We ran r2SCAN+D3(BJ) on trigonal TiSnPtSe$_6$ (space group P3m1, trigonal) (+1% uniaxial deformation along [1$\bar{1}$00]) and found that its lattice constant a is 3.731 Å, its lattice constant c is 17.52 Å, its density is 6.611 g/cm³, its mean distance to the nearest neighbour is 2.592 Å, its shortest distance from Ti to its first shell of neighbours is 2.586 Å and its longest distance from Ti to its first shell of neighbours is 2.602 Å.
When trigonal ZrSnPtSe$_6$ (space group P3m1, trigonal) is calculated with HSE06+D3, the lattice constant a is 3.757 Å, the lattice constant c is 18.02 Å, the density is 6.625 g/cm³, the mean distance to the nearest neighbour is 2.624 Å, the shortest distance from Se to its first shell of neighbours is 2.508 Å and the longest distance from Se to its first shell of neighbours is 2.685 Å.